With DFT (r2SCAN), we obtain for monoclinic Cs2ThCl4Br2 (C2/m, no. 12) a lattice constant a of 13.64 angstrom, a length of lattice vector b of 7.696 angstrom, a c of 6.209 angstrom, a D_calc of 4.075 g/cm3, an average nearest-neighbor distance of 2.954 angstrom and a β angle of the conventional unit cell of 91.29 degrees.

With DFT (r2SCAN), we obtain for rhombohedral GaAlB2N4 (R3m, no. 160) (under an applied pressure of 6 GPa) a lattice constant a of 2.843 angstrom, a c of 28.14 angstrom, a D_calc of 4.408 g/cm3, an average nearest-neighbor distance of 1.653 angstrom, a smallest first-neighbour distance of nitrogen of 1.506 angstrom and a maximum first-shell N–neighbour separation r_max of 1.920 angstrom.

With r2SCAN+rVV10, we obtain for monoclinic GeSH2 (Cm, no. 8) a lattice constant a of 5.948 angstrom, a length of lattice vector b of 3.433 angstrom, a D_calc of 2.356 g/cm3, an average nearest-neighbor distance of 1.572 angstrom and a β angle of the conventional unit cell of 106.2 degrees.

Calculations on cubic CsSrIrH6 (F-43m, no. 216) with DFT (r2SCAN) yield a lattice constant a of 8.186 angstrom, a D_calc of 5.072 g/cm3 and an average nearest-neighbor distance of 1.954 angstrom.

With DFT (r2SCAN), we obtain for tetragonal MnRe3Ga4Si4 (I4mm, no. 107) (uniaxially strained by +3% along [110]) a lattice constant a of 4.520 angstrom, a c of 15.88 angstrom, a D_calc of 10.29 g/cm3, an average nearest-neighbor distance of 2.531 angstrom, a smallest first-neighbour distance of gallium of 2.566 angstrom and a maximum first-shell Ga–neighbour separation r_max of 3.255 angstrom.

With DFT (r2SCAN), we obtain for CdZn2SSe2 (Cm) (+1% uniaxial strain along [100]) a lattice constant a of 13.57 angstrom, a length of lattice vector b of 4.015 angstrom, a c of 5.727 angstrom, a D_calc of 5.093 g/cm3, an average nearest-neighbor distance of 2.421 angstrom and a smallest first-neighbour distance of cadmium of 2.552 angstrom.

With DFT (r2SCAN), we obtain for monoclinic Pb3SnS4 (C2/m, no. 12) a lattice constant a of 13.92 angstrom, a length of lattice vector b of 4.197 angstrom, a c of 7.270 angstrom, a D_calc of 6.896 g/cm3, an average nearest-neighbor distance of 2.941 angstrom and a β angle of the conventional unit cell of 100.0 degrees.

Calculations on Ta2Nb2C3 (R3m) with DFT (r2SCAN) yield a lattice constant a of 3.128 angstrom, a c of 30.73 angstrom, a D_calc of 11.17 g/cm3 and an average nearest-neighbor distance of 2.197 angstrom.

With hybrid DFT (HSE06), we obtain for trigonal Ti2SnO6 (P-31m, no. 162) a lattice constant a of 4.996 angstrom, a c of 4.440 angstrom, a D_calc of 5.370 g/cm3, an average nearest-neighbor distance of 1.958 angstrom and an avg. distance from Ti to its 6 NNs of 1.943 angstrom.

With r2SCAN+rVV10, we obtain for triclinic SnGe3O4 (P1, no. 1) ((001)-plane biaxial strain: +1.5%) a lattice constant a of 4.881 angstrom, a length of lattice vector b of 5.191 angstrom, a c of 5.298 angstrom, a D_calc of 4.963 g/cm3, an average nearest-neighbor distance of 1.940 angstrom and a smallest first-neighbour distance of germanium of 1.897 angstrom.

With DFT (r2SCAN), we obtain for tetragonal Zr2NbAu (P4/mmm, no. 123) a lattice constant a of 3.449 angstrom, a c of 6.716 angstrom, a D_calc of 9.820 g/cm3 and an average nearest-neighbor distance of 2.950 angstrom.

In the lab, VO2 (P42/mnm) shows a = 4.555, c = 2.851 Å (rutile, metallic phase, above 340 K transition) and a density of 4.65 g/cm³ (C4 (rutile type)). Calculations on rutile VO2 (P42/mnm) with DFT (r2SCAN) yield a lattice constant a of 4.540 angstrom, a c of 2.830 angstrom, a D_calc of 4.721 g/cm3, an average nearest-neighbor distance of 1.909 angstrom and an avg. distance from V to its 6 NNs of 1.916 angstrom.

Calculations on monoclinic NaSr2LaS4 (P2/m, no. 10) with hybrid DFT (HSE06) yield a lattice constant a of 7.224 angstrom, a length of lattice vector b of 4.242 angstrom, a c of 7.260 angstrom, a D_calc of 3.667 g/cm3, an average nearest-neighbor distance of 2.921 angstrom and a β angle of the conventional unit cell of 108.7 degrees.

Calculations on cubic NiAlGe (F-43m, no. 216) (under an applied pressure of 8 GPa) with DFT (r2SCAN) yield a lattice constant a of 5.494 angstrom, a D_calc of 6.340 g/cm3, an average nearest-neighbor distance of 2.379 angstrom, a smallest first-neighbour distance of aluminum of 2.379 angstrom, a maximum first-shell Al–neighbour separation r_max of 2.379 angstrom and a relative volume variation of -5.074 %.

With DFT (r2SCAN), we obtain for tetragonal Pd3AgCu2 (P4/mmm, no. 123) a lattice constant a of 2.964 angstrom, a c of 9.695 angstrom, a D_calc of 10.80 g/cm3 and an average nearest-neighbor distance of 2.610 angstrom.

Calculations on orthorhombic SrCa3Te2S2 (Cmmm, no. 65) ((001)-plane biaxial strain: -0.75%) with DFT (r2SCAN) yield a lattice constant a of 8.601 angstrom, a length of lattice vector b of 12.34 angstrom, a c of 4.353 angstrom, a D_calc of 3.789 g/cm3, an average nearest-neighbor distance of 3.039 angstrom and a smallest first-neighbour distance of strontium of 3.104 angstrom.

With DFT (r2SCAN), we obtain for SnC (P3m1) a lattice constant a of 3.567 angstrom, a c of 29.15 angstrom, a D_calc of 6.756 g/cm3, an average nearest-neighbor distance of 2.184 angstrom, a smallest first-neighbour distance of tin of 2.183 angstrom and a maximum first-shell Sn–neighbour separation r_max of 2.191 angstrom.

Calculations on monoclinic Rb4HCl2Br (P2/m, no. 10) (uniaxially strained by +0.5% along [100]) with hybrid DFT (HSE06) yield a lattice constant a of 8.172 angstrom, a length of lattice vector b of 4.694 angstrom, a c of 8.137 angstrom, a D_calc of 2.784 g/cm3, an average nearest-neighbor distance of 3.290 angstrom and a smallest first-neighbour distance of chlorine of 3.274 angstrom.

With DFT (PBEsol), we obtain for Cd4Co (I4/m) (+0.75% biaxial strain in the (001) plane) a lattice constant a of 7.806 angstrom, a c of 2.987 angstrom, a D_calc of 9.280 g/cm3, an average nearest-neighbor distance of 2.648 angstrom, a smallest first-neighbour distance of cadmium of 2.648 angstrom and a maximum first-shell Cd–neighbour separation r_max of 2.648 angstrom.

With DFT (r2SCAN), we obtain for tetragonal TiSi4C5 (I-4, no. 82) ((001)-plane biaxial strain: +2.4%) a lattice constant a of 7.164 angstrom, a c of 4.348 angstrom, a D_calc of 3.278 g/cm3, an average nearest-neighbor distance of 1.919 angstrom, a smallest first-neighbour distance of carbon of 1.903 angstrom and a maximum first-shell C–neighbour separation r_max of 2.045 angstrom.

Calculations on Ba2Ag2S2Se (C2/m) with hybrid DFT (HSE06) yield a lattice constant a of 15.07 angstrom, a length of lattice vector b of 4.454 angstrom, a c of 6.308 angstrom, a D_calc of 5.175 g/cm3, an average nearest-neighbor distance of 2.730 angstrom and a β angle of the conventional unit cell of 106.3 degrees.

Calculations on tetragonal ZrTiAu8 (P4/m, no. 83) with DFT (r2SCAN) yield a lattice constant a of 6.586 angstrom, a c of 4.035 angstrom, a D_calc of 16.27 g/cm3 and an average nearest-neighbor distance of 2.843 angstrom.

With DFT (PBEsol), we obtain for Y2BiTe (R-3m) a lattice constant a of 4.367 angstrom, a c of 21.25 angstrom, a D_calc of 7.299 g/cm3 and an average nearest-neighbor distance of 3.080 angstrom.

Calculations on RbAgS (P63/mmc) with hybrid DFT (HSE06) yield a lattice constant a of 4.398 angstrom, a c of 9.845 angstrom, a D_calc of 4.538 g/cm3 and an average nearest-neighbor distance of 2.872 angstrom.